crystal & space group & system & method & mean distance to the nearest neighbour [Å] & distance between the film's outermost nuclei [Å] & shortest distance between two atoms [Å] \\
\hline
ZrTiN (010) surface & Cmmm & 11.5 Å film & GGA-PBE & 2.146 & 10.56 & 2.097 \\